* scandium titanium gallium germanide Sc2Ti2GaGe (#129), 2/2 SL: DFT (PBEsol) average volume per atom 18.2 Å³ per atom
* Ba3SrCa4Si4 (Pm): DFT (r2SCAN) average volume per atom 32.4 Å³ per atom
* AgPSe (#62): PET-MAD-S 1.6 (machine-learned potential) average volume per atom 22.9 Å³ per atom
* zirconium niobium carbide ZrNbC (#156), 1/1 SL: DFT (r2SCAN) formation energy per atom -0.64 eV/atom
* CoPdNi2 (R-3m): hybrid DFT (HSE06) (remark: doubtful: the cell isn't fully relaxed) DOS near EF (about ±0.4 eV) 0.471 states/eV per atom, spin polarisation near the Fermi level -47.47 %, maximum spin magnetic moment on a single atom 1.983 μB
* manganese iron germanide Mn3Fe3Ge2 (#47), 1/1 SL: DFT (r2SCAN) DOS near EF (about ±0.4 eV) 0.839 states/eV per atom, spin polarisation near the Fermi level -8.43 %, maximum spin magnetic moment on a single atom 2.716 μB
* cesium nickel sulfide CsNiS2 (#166): hybrid DFT (HSE06) DOS near EF (about ±0.4 eV) 0.369 states/eV per atom, spin polarisation near the Fermi level 95.18 %, maximum spin magnetic moment on a single atom 1.298 μB
* calcium zinc cadmium phosphide Ca2ZnCdP2 (#8), 1/1 SL: BLYP+D3(BJ) formation energy per atom -0.90 eV/atom
* Cu3Au-type Cu3Pt: DFT (PBEsol) average volume per atom 12.3 Å³ per atom
* intermetallic WNi2 (#63): DFT (PBEsol) DOS near EF (about ±0.4 eV) 0.689 states/eV per atom
* aluminum antimonide (#194): PET-OMAD-S (machine-learned potential) bulk modulus K 67 GPa [experiment: AlSb (F-43m): bulk modulus = 58.1 GPa]
* intermetallic Nb2CrIr (#123): MACE-MPA-0 (machine-learned potential) average volume per atom 15.6 Å³ per atom
* lanthanum iron germanide LaFeGe (#129): hybrid DFT (HSE06) C33 48.96 GPa, C44 17.87 GPa, maximum zone-centre phonon frequency ω_max of the modelled cell 283.0 1/cm, Hill-averaged Poisson ratio 0.257, longitudinal wave speed cL in a polycrystal 3.801 km/s, transverse wave speed cT in a polycrystalline solid 2.174 km/s
* copper silver scandium sulfide CuAgSc2S4 (#17), 2/2 SL: DFT (PBEsol) formation energy per atom -1.13 eV/atom
* LaV2Si2C (P4/mmm): DFT (r2SCAN) unit cell dimension a 4.075 Å, lattice constant c 5.583 Å, ρ 5.534 g/cm³, mean nearest-neighbour (NN) spacing 2.327 Å, mean separation ⟨d⟩ between vanadium and its 2 closest neighbors 2.038 Å
* intermetallic Rh3Ir (#139): PBEsol+DMFT calculated band gap 0.00 eV